Simulation summary

Compound & Space group & System & Method & Remark & Result \\
\hline
Na3Ag3Sb2 & R-3m & - & MS2 & - & energy of formation -0.25 eV/atom \\
HfTiMo$_{2}$N$_{4}$ & P2/m, monoclinic & - & AM05 & - & density of states within about 0.2 eV of the Fermi level 0.332 states/eV per atom \\
Cu2MgO4 & I41/amd & - & r²SCAN & - & energy of formation -1.25 eV/atom \\
SnGe5S2Te4 & Cm & +1% uniaxial strain along [100] & DFT-LDA & - & calculated band gap 0.37 eV \\
ZnIn$_{2}$TiO$_{6}$ & R3, rhombohedral & - & GGA-PBEsol & - & static permittivity 21.8 \\
Sc$_{2}$Ru$_{3}$Ga & Cmmm, orthorhombic & - & HSE & - & volume 15.2 Å³/atom \\
NbMoIr$_{2}$Al$_{4}$ & P$\bar{4}$m2, tetragonal & - & GGA-PBEsol & without LO-TO splitting & top optical phonon 397 cm-1 \\
BaNbP$_{2}$O$_{8}$ & C2/m, monoclinic & - & GGA-PBEsol & - & shear modulus (Hill average) 32.36 GPa; Young's modulus (Hill average) 82.20 GPa; Poisson's ratio (Hill average) 0.270; longitudinal speed of sound in a polycrystal 5.051 km/s; transverse speed of sound in a polycrystal 2.835 km/s; elastic Debye temperature 385.7 K \\
BaAg$_{2}$TiF$_{8}$ & P2/m, monoclinic & - & r²SCAN & - & longest distance from Ba to its first shell of neighbours 2.739 Å \\
NaKPdC$_{2}$ & P3m1, trigonal & - & GGA-PBEsol & - & shear modulus (Hill average) 16.46 GPa; Young's modulus (Hill average) 43.62 GPa; elastic constant C11 39.34 GPa; elastic constant C12 20.22 GPa; elastic constant C13 13.75 GPa \\
LaTlSeTe & R3m, rhombohedral & - & GGA-PBEsol & - & mean electronic relative permittivity 9.121; long-wavelength refractive index (mean over directions) 3.020 \\
CaPtCuGe$_{2}$ & I$\bar{4}$m2, tetragonal & - & GGA-PBEsol & - & volume 17.8 Å³/atom \\
Sr$_{5}$Se$_{3}$STe & Cm, monoclinic & - & PET-MAD-S 1.6 (machine-learned potential) & - & volume 31.4 Å³/atom \\
Mg$_{4}$IrCuSn$_{2}$ & P$\bar{6}$m2, hexagonal & - & GGA-PBEsol & - & density of states within about 0.2 eV of the Fermi level 0.284 states/eV per atom \\
InFeF$_{6}$ & P$\bar{1}$, triclinic & -0.5% [11$\bar{2}$0] uniaxial strain & GGA-PBEsol & - & volume 14.1 Å³/atom \\
LaPtBiO$_{6}$ & P312, trigonal & - & HISS & - & elastic Debye temperature 367.0 K \\
PrNiC2 & Amm2 & - & MS-B86bl & - & energy of formation -0.36 eV/atom \\
Y$_{2}$AgGa & Amm2, orthorhombic & - & GGA-PBEsol & - & density of states within about 0.2 eV of the Fermi level 0.867 states/eV per atom; mean Fermi velocity 2.769 10⁵ m/s; shear modulus (Hill average) 23.66 GPa; Young's modulus (Hill average) 63.69 GPa; Drude plasma energy (mean over directions) 3.010 eV; resistivity times mean free path, ρλ (mean over directions) 17.17 10⁻¹⁶ Ω m² \\
Zn$_{2}$As$_{2}$O$_{7}$ & C2/m, monoclinic & at 15 gigapascals & PBEsol0 & - & calculated smallest direct gap 6.072 eV \\
BeZn5S4Te2 & Cm & - & GGA-PBEsol & - & volume 21.0 Å³/atom \\
SrLaAgIn & F$\bar{4}$3m, cubic & - & MACE-MPA-0 (machine-learned potential) & - & lowest optical phonon at the zone centre (negative if imaginary) 48.68 cm⁻¹ \\
orthorhombic OsB$_{2}$ & Pmmn, orthorhombic & (001) plane strained biaxially by -2% & GGA-PBEsol & - & density of states within about 0.2 eV of the Fermi level 0.196 states/eV per atom; Drude plasma energy (mean over directions) 4.854 eV; resistivity times mean free path, ρλ (mean over directions) 13.84 10⁻¹⁶ Ω m²; energy relative to the unstrained cell 16.57 meV/atom; mean in-plane stress, positive in tension -15.37 GPa \\
Cs2ZnF5 & P4/mmm & -1% biaxial strain in the (001) plane & MACE-MPA-0 (machine-learned potential) & - & volume 24.5 Å³/atom \\
NbNi$_{2}$ & P6/mmm, hexagonal & - & DFT-LDA & - & volume 12.3 Å³/atom \\